Simulation summary

compound; symmetry; case; method; remark; result
the reaction Ru(CH2CHCHCH2)(PhEt)* + O* → Ru(CH2CHCHCH2)* + cyclo[C(CH2CH3)(O)CHCHCHCHCH]* on Ru(0001) precovered with 5.0 O per nm²; -; 1.59 nm² cell, PhEt: ethylbenzene; harmonic transition-state theory on r2SCAN+rVV10//rev-vdW-DF2; "the same calculation in rev-vdW-DF2 missed its lab check on clean surfaces' barriers; a pose with a barely broken bond is lower; an adsorbed state may be short-lived; the barrier may be far too high, as the path may not begin at the reactant's lowest pose; the barrier may be too low, as DFT didn't follow the whole path; DFT didn't follow the whole path; may be too fast, as any rise to the separated fragments isn't counted"; "lg(kf/s⁻¹) at 200 °C, site-normalised, unit coverages -3.5; lg(kf/s⁻¹) at 300 °C, site-normalised, unit coverages -0.6; lg(kf/s⁻¹) at 400 °C, site-normalised, unit coverages 1.5"
aqueous cleavage of the Si-O bond of Si(OH)3-OAs(OH)2 (a cluster model of arsenic-doped oxide) by H3PO4 with H3O⁺; -; 3 additional explicit water molecules, 1 M preassociated etchant, associative pathway; ωB97M-V/SMD//B3LYP-D4; this method missed its lab check; "relative Gibbs energy of TS1 (Si-O bond forming and H transfer, 25 °C, separated reactants taken as zero) 45.9 kJ mol⁻¹; ΔGIM relative to the sum of the isolated reactants (adduct intermediate, T = 25 °C) 31.8 kJ mol⁻¹; G_rel of the second TS (Si–O bond rupture with 2 H transfers, 25 °C, isolated reactants = 0) 58.3 kJ mol⁻¹; ΔGPC relative to isolated reactants (T = 25 °C) 13.3 kJ mol⁻¹"
monoclinic gallium oxide; -; Fe–In defect pair (Fe_{Ga}–In_{Ga}), charge +1, spin 2, on the Ga site with 6 O at a mean 2.00 Å and the Ga site with 6 O at a mean 2.00 Å, about C1 symmetry, nucleus: O with 3 Ga at 1.86 to 2.07 Å and 1 Fe at 2.10 Å, 2.1 Å from the atom with the most spin; HSE06 hybrid DFT; the ground state is unsure; "¹⁷O Fermi contact term -13.1 MHz; ¹⁷O anisotropic hfi parameter (A∥ − a)/2 -4.53 MHz; ¹⁷O quadrupolar coupling constant CQ -2.41 MHz; asymmetry of the EFG tensor 0.26; Voronoi spin population of the atom 0.098 electrons; s-orbital spin population in the atom's PAW sphere 0.007 electrons"
H interstitial in an amorphous Sn-Zn mixed oxide (Sn:Zn = 1:2 by moles of metal); -; structure 5, 154 atoms per cell, EF = EC, μ = ½E(H₂); HSE06 (relaxed in HSE06); "a learned potential made the glass; not checked against measurements; includes a lasting rearrangement of the glass"; lowest formation energy over all sites for a hydroxyl next to two trapped electrons at charge -1 -0.92 eV
indium phosphide; F-43m; ordered alloy with Mn substituting for 1 of 8 In atoms, electrically neutral F-43m cell of In₇MnP₈, tensile test along [111], fully relaxed apart from the imposed strain; DFT (PBEsol); -; "σ_true (tension, ε = 1%) 0.90 GPa; σ_true (tension, ε = 2.5%) 2.29 GPa; σ_true (tension, ε = 5%) 4.54 GPa; σ_true (tension, ε = 7.5%) 6.76 GPa; σ_true (tension, ε = 10%) 8.90 GPa; σ_true (tension, ε = 12.5%) 10.8 GPa"
ordered Hf₀.₅Zr₀.₅O₂; Pc; W–H defect pair (W_{Hf}–Hᵢ), polar orthorhombic phase, Hf and Zr in alternate (001) planes, charge +1, spin 1, about C1 symmetry, nucleus: H with 1 O at 0.97 Å, 1 W at 2.41 Å and 1 Zr at 2.41 Å, part of the defect, 2.41 Å from the atom with the most spin; HSE06 hybrid DFT; -; "¹H A-tensor principal component of least magnitude 0.93 MHz; intermediate-magnitude principal value of the ¹H hyperfine tensor 1.12 MHz; largest-magnitude principal value of the ¹H hyperfine tensor 15.0 MHz"
transition state for the gas-phase abstraction reaction SiH(CH₃)₃ + Cl → SiH(CH₂)(CH₃)₂ + HCl; -; on the S = 1/2 spin surface; ωB97X-D3(BJ); -; "imaginary frequency magnitude 1027 cm^-1; sum of Hirshfeld charges on the atoms of the first reactant 0.19 e; α minus β electron population on the first reactant's atoms 0.65"
low-cristobalite SiO₂(101) carrying 4.9 single (Q³) SiOH groups per 100 Å²; -; "reaction B-O-H* + TiCl4 → B-O-TiCl3* + HCl (next cycle's ligand exchange; following O-H* + BCl3 → O-BCl2* + HCl and then O-BCl2* + H2O → O-BCl(OH)* + HCl and then O-BCl(OH)* + H2O → O-B(OH)2* + HCl; the grafted B is bonded to one O of the surface), calculated in a cell of 1.63 square nanometers"; transition-state theory on r2SCAN+rVV10; this method missed its lab check on barriers; "log10 of the number of barrier crossings per second per free site from the gas at 1 Torr and 100 °C -0.5; log10 of the number of barrier crossings per second per free site from the gas at 1 Torr and 200 °C -0.3; log10 of the number of barrier crossings per second per free site from the gas at 1 Torr and 300 °C -0.1; log10 of the number of barrier crossings per second per free site from the gas at 1 Torr and 400 °C 0.1; common logarithm of the rate coefficient in s⁻¹ for reaction from the adsorbed state at T = 100 °C 3.4; common logarithm of the rate coefficient in s⁻¹ for reaction from the adsorbed state at T = 200 °C 5.5"
zirconium; P6₃/mmc; bound vacancy–boron pair, equilibrium vacancies, 1 bar B₂H₆ + 1 bar H₂, compound formation excluded; r2SCAN meta-GGA; "not checked against measurements; a site further from the vacancy may bind it more"; "log10 of the boron solubility (atoms per host atom) at 100 °C -15.8; log10 of the boron solubility (atoms per host atom) at 400 °C -6.1"
reaction MoCp2Cl2* → MoCp2Cl* + Cl* on Mo(110) precovered with 3.4 C2H5 per nm²; -; 1.75 nm² of surface per periodic cell; optB88-vdW//rev-vdW-DF2; "the same calculation in rev-vdW-DF2 missed its lab check on clean surfaces' barriers; an adsorbed state may be short-lived; it may split as it lands"; Ea from the adsorbed reactant 0.33 eV
decomposition of SiH₃CH₃* to SiH₂CH₃* + H* over Ni/Si-terminated NiSi(111) in the presence of coadsorbed PF₃ (2.6 nm⁻²); -; 1.16 nm² of surface per periodic cell; harmonic transition-state theory on rev-vdW-DF2; this method missed its lab check on clean surfaces' barriers; "decadic logarithm of the forward rate coefficient in s⁻¹ at 200 °C 6.9; decadic logarithm of the forward rate coefficient in s⁻¹ at 300 °C 7.7; decadic logarithm of the forward rate coefficient in s⁻¹ at 400 °C 8.3; log10(sr) at 300 °C, with sr the reactive sticking coefficient without blocking by the layer -4.8"
wurtzite gallium nitride; P6₃mc; As–F defect pair (As_{N}–F_{N}), spin-polarized, total moment 1 μB at charge state +1 and 0 μB at charge state 0; HISS; "one charge is never the lowest (negative U); such values missed their lab check"; "relaxation energy in charge state +1, from the equilibrium geometry of charge state 0 1.09 eV; Huang–Rhys factor in charge state +1, starting from the geometry of charge state 0 39; effective phonon energy at charge +1, +1/0 configuration coordinate 25 meV; relaxation energy in charge state 0, from the equilibrium geometry of charge state +1 1.20 eV; Huang–Rhys factor in charge state 0, starting from the geometry of charge state +1 34; effective phonon energy at charge 0, +1/0 configuration coordinate 33 meV"
amorphous gallium zinc oxide with an atomic Ga:Zn ratio of 1:2; -; Zn atom (bonded to 5 O at 1.96 to 2.19 Å), no defects, quench #3; r2SCAN meta-GGA; "such values missed their lab check; a learned potential made the glass"; "nuclear quadrupole coupling constant C_Q of ⁶⁷Zn 12.1 MHz; asymmetry ηQ of the quadrupole coupling tensor 0.68"
C_i near the interface of nitrided SiO₂ with polar-face 4H-SiC; -; 0.6 Å into the amorphous SiO2 from interface 2, the C face, (000-1), of 4H-SiC against nitrided SiO2, bonded to 1 N + 1 O + 1 Si at charge +2, bonded to 1 N + 1 O + 2 Si at charge -2; r2SCAN meta-GGA; "one site in one model; one charge is only metastable; its depth differs with its charge; the same calculation in HSE06 missed its lab check"; position of the +2/+1 charge transition level relative to the valence-band maximum of 4H-SiC -0.27 eV
reaction W(C6H6)2(g) + 12 O3(g) → W(s) + C6H6(g) + 6 CO2(g) + 3 H2(g) + 12 O2(g); -; -; optB88-vdW//rev-vdW-DF2; this method missed its lab check, putting depositions too far uphill; "ΔE_rxn (electronic) -42.64 eV; reaction free energy at 200 °C with each gas at 1 bar -48.90 eV; reaction free energy at 300 °C with each gas at 1 bar -50.15 eV; reaction free energy at 400 °C with each gas at 1 bar -51.38 eV"
the aqueous cleavage of the Si-C bond of Si(OH)2F-CH2SiH3 (a cluster model of SiC or SiCO) by OH⁻ with N(CH3)4⁺; -; 3 further explicit waters, etchant at 1 mol/L, its parts already together, associative path; ωB97M-V/SMD//B3LYP-D4; this method missed its lab check; "Gibbs free energy of the reactant complex relative to the separated reactants at 25 °C -28.1 kJ mol⁻¹; G(TS1) − G(separated reactants) for Si–O formation at 25 °C 29.2 kJ mol⁻¹; ΔGIM relative to the sum of the isolated reactants (adduct intermediate, T = 25 °C) -6.0 kJ mol⁻¹; G(TS2) − ΣG(isolated reactants) for Si–C bond breaking with H transfer at 25 °C 86.5 kJ mol⁻¹; ΔGPC relative to isolated reactants (T = 25 °C) -100.8 kJ mol⁻¹"
In-substituted wurtzite Zn₀.₆₇Mg₀.₃₃O (cation-site fraction 8.33%) with compensating cation vacancies (cation-site fraction 4.17%); -; zero stress, one Zn₂₆Mg₁₆In₄O₄₈ SQS supercell, best unconstrained minimum-energy path found for switching 48 f.u.; r2SCAN+rVV10; the saddle is unconfirmed; "transition-state volume per cation 23.43 Å3; c/a at the transition state 1.426; theoretical energy gap (at the transition state) 1.80 eV"
gaseous SiH2(NHMe2); -; name: (dimethylamine)dihydridosilicon; binary-encounter-Bethe (BEB) theory on G0W0 levels//ωB97X-D3(BJ); not checked against measurements; "σ_ion (total, electron impact, 50 eV) 13.6 Å²; σ_ion (total, electron impact, 70 eV) 13.8 Å²; σ_ion (total, electron impact, 100 eV) 13.0 Å²; σ_ion (total, electron impact, 200 eV) 9.86 Å²; σ_ion (total, electron impact, 500 eV) 5.61 Å²; σ_ion (total, electron impact, 1000 eV) 3.36 Å²"
gas-phase dissociative ionization e⁻ + Sc(NH2)(OEt)2 → Sc(OEt)2 + NH2⁺ + 2 e⁻; -; -; r2SCAN-D4//ωB97X-D3(BJ); not checked against measurements; thermodynamic energy threshold E_thr at 0 K 15.14 eV
reaction Rh(Me-amd)(CO)2* → Rh(CH3NC(CH3)NCH2)(CO)2* + H* on Rh(111) precovered with 1.9 Me-amd per nm²; -; 1.57 nm² cell, Me-amd: N,N'-dimethylacetamidinate; rev-vdW-DF2; "this method missed its lab check on clean surfaces' barriers; it binds differently on the clean surface"; transition-state destabilisation relative to the clean surface, both energies referenced to the gas (positive = less stable) 0.31 eV
vapor-phase conversion of SiF₄ and SiH₂I₂ into SiF₃I and SiH₂FI by exchange of ligands; -; -; transition-state theory with Eckart tunneling on ωB97M-V//ωB97X-D3(BJ); not checked against measurements; "base-10 logarithm of the limiting high-pressure rate constant k∞ in cm³ molecule⁻¹ s⁻¹ at 100 °C -37.2; base-10 logarithm of the limiting high-pressure rate constant k∞ in cm³ molecule⁻¹ s⁻¹ at 200 °C -32.3; base-10 logarithm of the limiting high-pressure rate constant k∞ in cm³ molecule⁻¹ s⁻¹ at 300 °C -29.1; base-10 logarithm of the limiting high-pressure rate constant k∞ in cm³ molecule⁻¹ s⁻¹ at 400 °C -26.8"
wurtzite aluminum nitride; -; B–Si defect pair (B_{Al}–Si_{Al}), charge +1, C1 symmetry, atom: the defect's B, with 3 N as neighbours; r2SCAN meta-GGA; -; "largest principal self-force constant with all other atoms frozen 24.6 eV/Å²; on-site force constant along the intermediate principal axis (all other atoms fixed) 24.4 eV/Å²; on-site IFC (softest axis, other atoms fixed) 11.5 eV/Å²"
1T-SnSe₂ (monolayer, free-standing), defect: Pt adatom; -; -; HSE06 hybrid DFT; such sites, shapes and spins missed their lab check; "z(Pt) − z(outer atomic plane), charge state q = +1 0.11 Å; Bader charge of the Pt atom in charge state +1 -0.21 e; total spin magnetization for charge state 0 0.0 Bohr magnetons; d(Pt–Se) to the nearest neighbour at q = 0 2.42 Å; z(Pt) − z(outer atomic plane), charge state q = 0 0.11 Å; Bader charge of the Pt atom in charge state 0 -0.31 e"
reaction Ti(CH3)2Cp2(g) + 2/3 Si3H8(g) → TiSi2(s) + 2 CpH(g) + 1/2 C2H4(g) + 5/3 H2(g) + CH4(g); -; -; r2SCAN+rVV10//rev-vdW-DF2; this method missed its lab check, putting depositions too far uphill; "ΔE_rxn (electronic) -0.07 eV; reaction free energy at 200 °C with each gas at 1 bar -2.18 eV; reaction free energy at 300 °C with each gas at 1 bar -2.60 eV; reaction free energy at 400 °C with each gas at 1 bar -3.02 eV"